Computed values

According to revPBE, Li2MnCoP2 [No. 115] has a calculated E_gap of 0.0 eV.

At the HSE06@PBE level, a (0001) slab of hexagonal lanthanum oxide (18.1 Å thick film) shows a calculated minimum direct energy gap of 5.804 eV. Experiment gives La2O3 (C-form, Ia-3) an optical gap of 5.6 eV (film, onset of strong absorption, UV absorption edge).